Simulation summary

low quartz (SiO2), F_O-V_Si associate, charge 0, C1 symmetry, local vibrational mode: the 2nd highest of 2, mainly a stretch of Si-F, in a phonon gap by r²SCAN (remark: its lab check passed, but had no case like this) -> harmonic vibrational frequency 960 1/cm, harmonic LVM frequency ω with one ³⁰Si instead of ²⁸Si at a distance of 1.57 Å from the defect F atom 947 1/cm
otherwise hydrogen-terminated Si(110) surface, band of the bend of SiH bonded to Ge and two Si (mixed with the bend of SiH bonded to three Si; 3 modes per cell) at the reacting site before the step SiH2Cl2(g) → SiHCl2* + H* (at two bonded surface atoms (bare Ge and bare Ge)), 1.3 nm² cell by r2SCAN+rVV10 -> harmonic freq. (intensity-weighted avg.) 629 1/cm, harmonic frequency of the deuterated isotopologue (D replacing H) 471 1/cm